Simulation summary

When LaWB4 [Pbam] is calculated with r2SCAN meta-GGA, the gap slope with pressure is -5.9 meV/GPa, the theoretical gap slope with log volume is 1.19 eV, the theoretical least direct gap slope with log volume is 0.61 eV and the hydrostatic bulk modulus is 202 GPa.